First-principles data

formula  space group  theory  heat of formation [eV atom⁻¹]
Al8NP7  P-4m2, no. 115  MS1  -0.8